Calculated properties

With DFT-LDA, we obtain for orthorhombic WTiRuNi (Pmmm, orthorhombic) a DOS near E$_F$ (about ±0.2 eV) of 0.936 states/eV per atom and a ⟨v$_F$⟩ of 4.150 10⁵ m/s. Calculations on orthorhombic TaRuSi (Cmcm, orthorhombic) (constrained to the TaCoSi lattice) with HSE06 hybrid DFT yield a DOS near E$_F$ (about ±0.2 eV) of 0.604 states/eV per atom. Calculations on tetragonal AuSn$_2$ (I4/mcm, tetragonal) with MS1 yield a DOS near E$_F$ (about ±0.2 eV) of 0.396 states/eV per atom. With GW (G0W0 from PBEsol), we obtain for cubic FeIn (Pm-3m, cubic) a DOS near E$_F$ (about ±0.2 eV) of 1.282 states/eV per atom and a spin polarisation in the vicinity of the Fermi level of -75.68 %. With WC, we obtain for LaNi2As2 (I4/mmm) (+0.75% biaxial strain in the (001) plane) a DOS near E$_F$ (about ±0.2 eV) of 0.481 states/eV per atom. Calculations on cubic TiNbMoCu (F-43m, cubic) (-0.5% biaxial strain parallel to (001)) with r²SCAN+SOC yield a DOS near E$_F$ (about ±0.2 eV) of 0.944 states/eV per atom, a ⟨v$_F$⟩ of 3.463 10⁵ m/s, a ΔE vs. the undeformed cell of 0.418 meV atom⁻¹ and a mean in-plane stress σ$_∥$ (positive = tensile) of -0.847 GPa. Calculations on L12 TaRh$_3$ (-1.2% uniaxial strain parallel to [110]) with DFT (PBEsol) yield a DOS near E$_F$ (about ±0.2 eV) of 0.515 states/eV per atom, a ⟨v$_F$⟩ of 5.412 10⁵ m/s, a ΔE vs. the undeformed cell of 3.136 meV atom⁻¹ and an applied uniaxial stress (σ > 0 for tension) of -5.792 GPa. With BLYP, we obtain for cubic TiFeCoSi (F-43m, cubic) a DOS near E$_F$ (about ±0.2 eV) of 0.492 states/eV per atom, a ⟨v$_F$⟩ of 2.218 10⁵ m/s, a spin polarisation in the vicinity of the Fermi level of 96.82 % and a max. atomic spin moment m$_s$ of 0.601 μ_B.